We ran scalar-relativistic r2SCAN on an isolated neutral N–Re atom pair (lowest electronic state found, head-on collision, by centre-of-mass energy) (remark: not checked against measurements) and found that its minimum interatomic separation R_min in a collision at 300 eV is 0.661 angstrom, its minimum interatomic separation R_min in a collision at 1000 eV is 0.4612 angstrom and its minimum interatomic separation R_min in a collision at 3000 eV is 0.3111 angstrom. We ran scalar-relativistic PBE0 on an isolated neutral Cu–Os atom pair (lowest electronic state found, head-on collision, by centre-of-mass energy) (remark: not checked against measurements; lacks spin-orbit coupling, which matters here) and found that its minimum interatomic separation R_min in a collision at 1 eV is 1.853 angstrom, its minimum interatomic separation R_min in a collision at 3 eV is 1.750 angstrom, its minimum interatomic separation R_min in a collision at 10 eV is 1.561 angstrom, its minimum interatomic separation R_min in a collision at 30 eV is 1.336 angstrom and its minimum interatomic separation R_min in a collision at 100 eV is 1.085 angstrom. We ran scalar-relativistic MP2 on an isolated neutral Mn–Mo atom pair (lowest electronic state found, head-on collision, by centre-of-mass energy) (remark: not checked against measurements) and found that its minimum interatomic separation R_min in a collision at 1 eV is 2.129 angstrom, its minimum interatomic separation R_min in a collision at 100 eV is 0.985 angstrom, its minimum interatomic separation R_min in a collision at 300 eV is 0.793 angstrom, its minimum interatomic separation R_min in a collision at 1000 eV is 0.593 angstrom and its minimum interatomic separation R_min in a collision at 3000 eV is 0.412 angstrom. We ran scalar-relativistic CCSD(T) on an isolated neutral N–N atom pair (lowest electronic state found, head-on collision, by centre-of-mass energy) (remark: not checked against measurements) and found that its minimum interatomic separation R_min in a collision at 1000 eV is 0.2187 angstrom and its minimum interatomic separation R_min in a collision at 3000 eV is 0.119 angstrom. We ran scalar-relativistic PBE0 on an isolated neutral Fe–W atom pair (lowest electronic state found, head-on collision, by centre-of-mass energy) (remark: not checked against measurements; lacks spin-orbit coupling, which matters here) and found that its minimum interatomic separation R_min in a collision at 1 eV is 1.711 angstrom, its minimum interatomic separation R_min in a collision at 3 eV is 1.598 angstrom, its minimum interatomic separation R_min in a collision at 10 eV is 1.430 angstrom, its minimum interatomic separation R_min in a collision at 30 eV is 1.255 angstrom and its minimum interatomic separation R_min in a collision at 100 eV is 1.041 angstrom. When an isolated neutral He–La atom pair (lowest electronic state found, head-on collision, by centre-of-mass energy) is calculated with scalar-relativistic ωB97M-V (remark: not checked against measurements), the minimum interatomic separation R_min in a collision at 1 eV is 1.906 angstrom, the minimum interatomic separation R_min in a collision at 3 eV is 1.625 angstrom, the minimum interatomic separation R_min in a collision at 10 eV is 1.302 angstrom, the minimum interatomic separation R_min in a collision at 30 eV is 0.993 angstrom, the minimum interatomic separation R_min in a collision at 100 eV is 0.707 angstrom and the minimum interatomic separation R_min in a collision at 300 eV is 0.4856 angstrom. When an isolated neutral La–Os atom pair (lowest electronic state found, head-on collision, by centre-of-mass energy) is calculated with scalar-relativistic r2SCAN (remark: not checked against measurements; r2SCAN's free La atom has a configuration that isn't the lowest in CCSD(T); lacks spin-orbit coupling, which matters here), the minimum interatomic separation R_min in a collision at 1 eV is 1.726 angstrom, the minimum interatomic separation R_min in a collision at 3 eV is 1.689 angstrom, the minimum interatomic separation R_min in a collision at 10 eV is 1.596 angstrom, the minimum interatomic separation R_min in a collision at 30 eV is 1.447 angstrom, the minimum interatomic separation R_min in a collision at 100 eV is 1.229 angstrom and the minimum interatomic separation R_min in a collision at 300 eV is 1.009 angstrom. When an isolated neutral B–Nb atom pair (lowest electronic state found, head-on collision, by centre-of-mass energy) is calculated with scalar-relativistic CCSD(T) (remark: not checked against measurements), the minimum interatomic separation R_min in a collision at 1000 eV is 0.3775 angstrom and the minimum interatomic separation R_min in a collision at 3000 eV is 0.2333 angstrom. When an isolated neutral Y–Lu atom pair (lowest electronic state found, head-on collision, by centre-of-mass energy) is calculated with scalar-relativistic CCSD(T) (remark: not checked against measurements), the minimum interatomic separation R_min in a collision at 1 eV is 2.199 angstrom, the minimum interatomic separation R_min in a collision at 3 eV is 2.001 angstrom, the minimum interatomic separation R_min in a collision at 10 eV is 1.742 angstrom, the minimum interatomic separation R_min in a collision at 30 eV is 1.471 angstrom, the minimum interatomic separation R_min in a collision at 100 eV is 1.178 angstrom and the minimum interatomic separation R_min in a collision at 300 eV is 0.932 angstrom. When an isolated neutral C–Ne atom pair (lowest electronic state found, head-on collision, by centre-of-mass energy) is calculated with scalar-relativistic CCSD(T) (remark: not checked against measurements), the minimum interatomic separation R_min in a collision at 1 eV is 1.688 angstrom, the minimum interatomic separation R_min in a collision at 3 eV is 1.366 angstrom, the minimum interatomic separation R_min in a collision at 10 eV is 1.037 angstrom, the minimum interatomic separation R_min in a collision at 30 eV is 0.808 angstrom, the minimum interatomic separation R_min in a collision at 100 eV is 0.594 angstrom and the minimum interatomic separation R_min in a collision at 300 eV is 0.420 angstrom. When an isolated neutral Ti–Bi atom pair (lowest electronic state found, head-on collision, by centre-of-mass energy) is calculated with scalar-relativistic r2SCAN (remark: not checked against measurements), the minimum interatomic separation R_min in a collision at 300 eV is 0.903 angstrom, the minimum interatomic separation R_min in a collision at 1000 eV is 0.655 angstrom and the minimum interatomic separation R_min in a collision at 3000 eV is 0.466 angstrom. When an isolated neutral Mn–Y atom pair (lowest electronic state found, head-on collision, by centre-of-mass energy) is calculated with scalar-relativistic r2SCAN (remark: not checked against measurements), the minimum interatomic separation R_min in a collision at 1 eV is 1.772 angstrom, the minimum interatomic separation R_min in a collision at 3 eV is 1.627 angstrom, the minimum interatomic separation R_min in a collision at 10 eV is 1.442 angstrom, the minimum interatomic separation R_min in a collision at 30 eV is 1.241 angstrom, the minimum interatomic separation R_min in a collision at 100 eV is 1.005 angstrom and the minimum interatomic separation R_min in a collision at 300 eV is 0.800 angstrom. When an isolated neutral Ca–Ba atom pair (lowest electronic state found, head-on collision, by centre-of-mass energy) is calculated with scalar-relativistic CCSD(T) (remark: not checked against measurements), the minimum interatomic separation R_min in a collision at 10 eV is 1.928 angstrom, the minimum interatomic separation R_min in a collision at 30 eV is 1.557 angstrom, the minimum interatomic separation R_min in a collision at 100 eV is 1.180 angstrom, the minimum interatomic separation R_min in a collision at 300 eV is 0.883 angstrom and the minimum interatomic separation R_min in a collision at 3000 eV is 0.4226 angstrom. We ran scalar-relativistic CCSD(T) on an isolated neutral Zn–Ba atom pair (lowest electronic state found, head-on collision, by centre-of-mass energy) (remark: not checked against measurements) and found that its minimum interatomic separation R_min in a collision at 1 eV is 2.795 angstrom, its minimum interatomic separation R_min in a collision at 3 eV is 2.270 angstrom, its minimum interatomic separation R_min in a collision at 10 eV is 1.794 angstrom, its minimum interatomic separation R_min in a collision at 30 eV is 1.455 angstrom, its minimum interatomic separation R_min in a collision at 100 eV is 1.135 angstrom and its minimum interatomic separation R_min in a collision at 300 eV is 0.889 angstrom. When an isolated pair of neutral Na and P atoms (lowest electronic state found, head-on collision, by centre-of-mass energy) is calculated with scalar-relativistic r2SCAN (remark: not checked against measurements), the minimum interatomic separation R_min in a collision at 1000 eV is 0.363 angstrom and the minimum interatomic separation R_min in a collision at 3000 eV is 0.2232 angstrom. When an isolated neutral Y–Ir atom pair (lowest electronic state found, head-on collision, by centre-of-mass energy) is calculated with scalar-relativistic PBE0 (remark: not checked against measurements; lacks spin-orbit coupling, which matters here), the minimum interatomic separation R_min in a collision at 1 eV is 1.691 angstrom, the minimum interatomic separation R_min in a collision at 3 eV is 1.648 angstrom, the minimum interatomic separation R_min in a collision at 10 eV is 1.543 angstrom, the minimum interatomic separation R_min in a collision at 30 eV is 1.385 angstrom and the minimum interatomic separation R_min in a collision at 100 eV is 1.164 angstrom. We ran scalar-relativistic Hartree-Fock on an isolated neutral He–Mn atom pair (lowest electronic state found, head-on collision, by centre-of-mass energy) (remark: not checked against measurements) and found that its minimum interatomic separation R_min in a collision at 1000 eV is 0.2182 angstrom and its minimum interatomic separation R_min in a collision at 3000 eV is 0.1157 angstrom. We ran scalar-relativistic ωB97M-V on an isolated neutral He–Bi atom pair (lowest electronic state found, head-on collision, by centre-of-mass energy) (remark: not checked against measurements; lacks spin-orbit coupling, which matters here) and found that its minimum interatomic separation R_min in a collision at 1 eV is 2.155 angstrom, its minimum interatomic separation R_min in a collision at 3 eV is 1.635 angstrom, its minimum interatomic separation R_min in a collision at 10 eV is 1.267 angstrom, its minimum interatomic separation R_min in a collision at 30 eV is 0.996 angstrom and its minimum interatomic separation R_min in a collision at 100 eV is 0.720 angstrom. We ran scalar-relativistic LDA on an isolated pair of neutral K and Xe atoms (lowest electronic state found, head-on collision, by centre-of-mass energy) (remark: not checked against measurements) and found that its minimum interatomic separation R_min in a collision at 1000 eV is 0.605 angstrom and its minimum interatomic separation R_min in a collision at 3000 eV is 0.4121 angstrom. We ran scalar-relativistic PBE0 on an isolated pair of neutral In and Pt atoms (lowest electronic state found, head-on collision, by centre-of-mass energy) (remark: not checked against measurements) and found that its minimum interatomic separation R_min in a collision at 1000 eV is 0.753 angstrom and its minimum interatomic separation R_min in a collision at 3000 eV is 0.555 angstrom. We ran scalar-relativistic CCSD(T) on an isolated neutral N–Ag atom pair (lowest electronic state found, head-on collision, by centre-of-mass energy) (remark: not checked against measurements) and found that its minimum interatomic separation R_min in a collision at 1000 eV is 0.4358 angstrom and its minimum interatomic separation R_min in a collision at 3000 eV is 0.2814 angstrom. When an isolated neutral Ti–As atom pair (lowest electronic state found, head-on collision, by centre-of-mass energy) is calculated with scalar-relativistic r2SCAN (remark: not checked against measurements), the minimum interatomic separation R_min in a collision at 300 eV is 0.770 angstrom, the minimum interatomic separation R_min in a collision at 1000 eV is 0.535 angstrom and the minimum interatomic separation R_min in a collision at 3000 eV is 0.3734 angstrom. When an isolated neutral Mn–Sr atom pair (lowest electronic state found, head-on collision, by centre-of-mass energy) is calculated with scalar-relativistic PBE0 (remark: not checked against measurements), the minimum interatomic separation R_min in a collision at 1000 eV is 0.578 angstrom and the minimum interatomic separation R_min in a collision at 3000 eV is 0.3993 angstrom. We ran scalar-relativistic ωB97M-V on an isolated neutral Au–Au atom pair (lowest electronic state found, head-on collision, by centre-of-mass energy) (remark: not checked against measurements) and found that its minimum interatomic separation R_min in a collision at 1 eV is 2.039 angstrom, its minimum interatomic separation R_min in a collision at 3 eV is 1.950 angstrom, its minimum interatomic separation R_min in a collision at 10 eV is 1.780 angstrom, its minimum interatomic separation R_min in a collision at 30 eV is 1.565 angstrom, its minimum interatomic separation R_min in a collision at 100 eV is 1.295 angstrom and its minimum interatomic separation R_min in a collision at 300 eV is 1.041 angstrom. When an isolated neutral Al–Cl atom pair (lowest electronic state found, head-on collision, by centre-of-mass energy) is calculated with scalar-relativistic MP2 (remark: not checked against measurements), the minimum interatomic separation R_min in a collision at 1000 eV is 0.4132 angstrom and the minimum interatomic separation R_min in a collision at 3000 eV is 0.2491 angstrom. When an isolated neutral P–Nb atom pair (lowest electronic state found, head-on collision, by centre-of-mass energy) is calculated with scalar-relativistic Hartree-Fock (remark: not checked against measurements), the minimum interatomic separation R_min in a collision at 1000 eV is 0.528 angstrom and the minimum interatomic separation R_min in a collision at 3000 eV is 0.3553 angstrom. When an isolated pair of neutral Os and Au atoms (lowest electronic state found, head-on collision, by centre-of-mass energy) is calculated with scalar-relativistic Hartree-Fock (remark: not checked against measurements), the minimum interatomic separation R_min in a collision at 300 eV is 1.017 angstrom, the minimum interatomic separation R_min in a collision at 1000 eV is 0.780 angstrom and the minimum interatomic separation R_min in a collision at 3000 eV is 0.590 angstrom. We ran scalar-relativistic LDA on an isolated neutral Mg–Tl atom pair (lowest electronic state found, head-on collision, by centre-of-mass energy) (remark: not checked against measurements) and found that its minimum interatomic separation R_min in a collision at 1000 eV is 0.562 angstrom and its minimum interatomic separation R_min in a collision at 3000 eV is 0.3893 angstrom. We ran scalar-relativistic CCSD(T) on an isolated neutral Be–Zr atom pair (lowest electronic state found, head-on collision, by centre-of-mass energy) (remark: not checked against measurements) and found that its minimum interatomic separation R_min in a collision at 1000 eV is 0.3495 angstrom and its minimum interatomic separation R_min in a collision at 3000 eV is 0.206 angstrom. When an isolated neutral Li–Nb atom pair (lowest electronic state found, head-on collision, by centre-of-mass energy) is calculated with scalar-relativistic r2SCAN (remark: not checked against measurements), the minimum interatomic separation R_min in a collision at 1000 eV is 0.3138 angstrom and the minimum interatomic separation R_min in a collision at 3000 eV is 0.1803 angstrom. When an isolated neutral N–Te atom pair (lowest electronic state found, head-on collision, by centre-of-mass energy) is calculated with scalar-relativistic Hartree-Fock (remark: not checked against measurements), the minimum interatomic separation R_min in a collision at 1000 eV is 0.4567 angstrom and the minimum interatomic separation R_min in a collision at 3000 eV is 0.2911 angstrom. When an isolated neutral Br–Tl atom pair (lowest electronic state found, head-on collision, by centre-of-mass energy) is calculated with scalar-relativistic LDA (remark: not checked against measurements), the minimum interatomic separation R_min in a collision at 300 eV is 0.954 angstrom, the minimum interatomic separation R_min in a collision at 1000 eV is 0.709 angstrom and the minimum interatomic separation R_min in a collision at 3000 eV is 0.517 angstrom.